We ran r2SCAN meta-GGA on Cd2Zn2STe3 (Pm) (on the lattice of Hg2Zn2STe3) and found that its mean distance to the closest neighbouring atom is 2.592 angstrom and its Cd-site bond length averaged over the 4 nearest neighbours is 2.752 angstrom.
When V2S3 (R-3c) is calculated with r2SCAN meta-GGA (remark: without LO-TO splitting), the highest-frequency Γ mode without LO–TO splitting is 428 cm⁻¹.
When IrC2 (Immm) (on the lattice of IrB2) is calculated with MS-B86bl, the D(E) averaged from about 0.4 eV below to about 0.4 eV above E_F is 0.485 states/eV per atom.
We ran r2SCAN meta-GGA on CsScCdI6 (P312) and found that its lowest q = 0 optical phonon frequency ν_opt (minus sign if imaginary) is 28.91 cm⁻¹, its one-third of the trace of the high-frequency dielectric tensor is 3.546, its directionally averaged long-wavelength refractive index is 1.883 and its birefringence (n_e − n_o) is -0.245.
When BiPO4 (Cmcm) is calculated with DFT (PBEsol), the enthalpy of formation is -2.04 eV per atom. Measurements on BiPO4 (monoclinic, P21/c) find a formation enthalpy of -1173 kJ/mol.
We ran EAM (force field) on MoCu2 (P6/mmm) and found that its elastic stiffness constant C44 is 20.99 GPa, its polycrystalline Poisson's ratio ν (Hill average) is 0.332, its polycrystalline P-wave velocity is 4.333 km s⁻¹, its S-wave velocity of the polycrystalline material is 2.171 km s⁻¹ and its Debye temperature (elastic) is 301.5 K.
We ran MACE-MPA-0 (machine-learned potential) on Ti8NbVCo2 (I4/mmm) (+2% biaxial strain in the (001) plane) and found that its energy relative to the unstrained structure is 5.026 meV per atom and its mean in-plane stress (negative in compression) is 2.562 GPa.
When KNa2TlBr2Cl2 (P2/m) is calculated with HSE06 hybrid DFT, the highest Γ-point phonon frequency of the simulation cell is 176.5 cm⁻¹ and the excess enthalpy over a mechanical mixture of P2/m KNa2TlCl4 and P2/m KNa2TlBr4 is 10.41 meV per atom.